Simulation summary

| crystal | symmetry | system | theory | result |
|---|---|---|---|---|
| Lu3Ni2Au | P4/mmm | - | HSE06 | average DOS within approximately ±0.2 eV of the Fermi level 0.479 states/eV per atom; Hill shear modulus 40.92 GPa; modulus of elasticity (Hill average) 107.5 GPa; C11 146.9 GPa; C12 68.85 GPa; C13 66.48 GPa |
| ZrVS4 | Cm | at the lattice parameters of ZrMoS4 | HSE06+D3(BJ) | average DOS within approximately ±0.2 eV of the Fermi level 0.136 states/eV per atom; spin polarization near the Fermi level 87.97 %; largest local magnetic moment (spin contribution) 1.029 μ_B |
| 2H-vanadium(IV) sulfide | - | - | LDA | average DOS within approximately ±0.2 eV of the Fermi level 1.032 states/eV per atom; largest local magnetic moment (spin contribution) 0.000 μ_B; spin polarization near the Fermi level -7.21 % |
| PtRhCu2 | Cmmm | on the lattice of PtAgCu2 | PBEsol | average DOS within approximately ±0.2 eV of the Fermi level 1.556 states/eV per atom; average Fermi velocity 2.538 10⁵ m/s; largest local magnetic moment (spin contribution) 0.000 μ_B; direction-averaged Drude plasma frequency 5.758 eV; bulk resistivity × MFP, directional mean 5.756 10⁻¹⁶ Ω m² |
| ordered Hf1.5Ti0.5Rh | P4mm | (001)-plane biaxial strain: -2.25% | LDA | average DOS within approximately ±0.2 eV of the Fermi level 0.644 states/eV per atom |
| MgPd2Ga | P6_3/mmc | - | r²SCAN | average DOS within approximately ±0.2 eV of the Fermi level 0.404 states/eV per atom |
| RuPb4P4 | P1 | - | BLYP | average DOS within approximately ±0.2 eV of the Fermi level 0.461 states/eV per atom |
| CaZnGe | F-43m | - | MS1 | average DOS within approximately ±0.2 eV of the Fermi level 0.093 states/eV per atom |
| CaCo2Si2 | I4/mmm | (001)-plane biaxial strain: +2.4% | LDA | average DOS within approximately ±0.2 eV of the Fermi level 0.596 states/eV per atom; strain energy 14.02 meV/atom; half-trace of the in-plane stress tensor (compression negative) 5.938 GPa |
| Au2Cu2SnSb | I4mm | (001)-plane biaxial strain: -1% | HSE06 | average DOS within approximately ±0.2 eV of the Fermi level 0.258 states/eV per atom; strain energy 1.465 meV/atom; half-trace of the in-plane stress tensor (compression negative) -1.122 GPa |
| BaCuInSn | R3m | on the lattice of BaPdInSn | TM | average DOS within approximately ±0.2 eV of the Fermi level 0.563 states/eV per atom; average Fermi velocity 3.696 10⁵ m/s |
| Hf4RhZn | P4/mmm | +3% biaxial strain in the (001) plane, other dimensions held | WC | average DOS within approximately ±0.2 eV of the Fermi level 0.634 states/eV per atom |
| 4H hexagonal elemental silver | - | (0001)-plane biaxial strain: +2% | TPSS | average DOS within approximately ±0.2 eV of the Fermi level 0.277 states/eV per atom; average Fermi velocity 13.52 10⁵ m/s |
| YPdAu4 | F-43m | - | PBEsol | average DOS within approximately ±0.2 eV of the Fermi level 0.528 states/eV per atom; Hill shear modulus 47.95 GPa; modulus of elasticity (Hill average) 129.8 GPa; C11 200.5 GPa; C12 122.0 GPa; C44 54.81 GPa |
| TiTaZn4 | P4/mmm | - | PBEsol | average DOS within approximately ±0.2 eV of the Fermi level 0.463 states/eV per atom; Hill shear modulus 71.22 GPa; modulus of elasticity (Hill average) 181.2 GPa; C11 218.0 GPa; C12 89.10 GPa; C13 102.3 GPa |
| RhPdCuAl | F-43m | +3% biaxial strain in the (111) plane, other dimensions held | PBEsol | average DOS within approximately ±0.2 eV of the Fermi level 0.290 states/eV per atom; average Fermi velocity 6.091 10⁵ m/s; strain energy 31.63 meV/atom; half-trace of the in-plane stress tensor (compression negative) 11.92 GPa |
| AlPbP | P3m1 | - | r²SCAN | average DOS within approximately ±0.2 eV of the Fermi level 0.432 states/eV per atom |
| GaGe2Bi | I-42d | - | N12 | average DOS within approximately ±0.2 eV of the Fermi level 0.105 states/eV per atom |
| MgTi4AlC2 | P-6m2 | - | r2SCAN+SOC | average DOS within approximately ±0.2 eV of the Fermi level 0.536 states/eV per atom |
| Ta2V3 | Fmmm | at 8 GPa | PBEsol | average DOS within approximately ±0.2 eV of the Fermi level 1.286 states/eV per atom |
| ordered Zr0.25Hf0.75C | Pmmm | at the lattice parameters of ZrNb3C4 | HSEsol | average DOS within approximately ±0.2 eV of the Fermi level 0.087 states/eV per atom |
| BaCu3O4 | Cmmm | under uniaxial strain of +4.5% in the [001] direction, other dimensions fixed | BEEF-vdW | average DOS within approximately ±0.2 eV of the Fermi level 0.286 states/eV per atom; spin polarization near the Fermi level 9.89 %; largest local magnetic moment (spin contribution) 0.313 μ_B; strain energy 5.254 meV/atom; uniaxial stress (+ tensile, − compressive) 2.543 GPa |
| HfNbCSn | P6_3mc | - | MS2 | average DOS within approximately ±0.2 eV of the Fermi level 0.522 states/eV per atom |
| TaMoPt6 | P-6m2 | - | MS1 | average DOS within approximately ±0.2 eV of the Fermi level 0.527 states/eV per atom |
| Y2Pt2Zn | Immm | - | PBEsol | average DOS within approximately ±0.2 eV of the Fermi level 0.651 states/eV per atom; Hill shear modulus 40.57 GPa; modulus of elasticity (Hill average) 109.5 GPa; direction-averaged Drude plasma frequency 4.170 eV; bulk resistivity × MFP, directional mean 14.76 10⁻¹⁶ Ω m²; Poisson's ratio (Hill) 0.350 |
| La2Pt4ZnAg3 | C222 | - | r2SCAN+SOC | average DOS within approximately ±0.2 eV of the Fermi level 0.354 states/eV per atom |
| TaW2 | Fd-3m | at the lattice parameters of TaV2 | SOGGA | average DOS within approximately ±0.2 eV of the Fermi level 0.897 states/eV per atom |
| Pt3Cd2Cu | P-3m1 | on the lattice of Pt3Ag2Cu | HSEsol | average DOS within approximately ±0.2 eV of the Fermi level 0.392 states/eV per atom |
| Ti3RuCN3 | R3m | at the lattice parameters of Ti3NbCN3 | optPBE-vdW | average DOS within approximately ±0.2 eV of the Fermi level 0.508 states/eV per atom |
| WMoCSi | Pmm2 | - | PBEsol | average DOS within approximately ±0.2 eV of the Fermi level 0.465 states/eV per atom; average Fermi velocity 3.955 10⁵ m/s; Hill shear modulus 111.8 GPa; modulus of elasticity (Hill average) 294.1 GPa; direction-averaged Drude plasma frequency 4.336 eV; bulk resistivity × MFP, directional mean 12.67 10⁻¹⁶ Ω m² |
| Rh2CuAl | I4/mmm | on the lattice of Pt2CuAl | PBEsol | average DOS within approximately ±0.2 eV of the Fermi level 1.055 states/eV per atom; average Fermi velocity 3.432 10⁵ m/s |
| Mo2Al | I4/mmm | - | WC | average DOS within approximately ±0.2 eV of the Fermi level 0.817 states/eV per atom; average Fermi velocity 3.332 10⁵ m/s |